Simulation summary

[PBEsol ΔSCF on r²SCAN+rVV10 geometries] amorphous SiO2 surface with OH at an areal density of 4.1 nm⁻², C atom (in CH3O3S; bonded to 3 H and S) of the adsorbed product of the step OH* + MeSO3H → O3SMe* + H2O, surface coverage 0.69 nm⁻² (remark: its lab check passed, but had no case like this; one small patch, and a learned potential made the glass; the surface is metastable, as it has a lower form; the product may have lower forms): binding energy E_b of the carbon 1s level with respect to the vacuum level of the surface without adsorbates (calibrated to one measured line) = 292.01 eV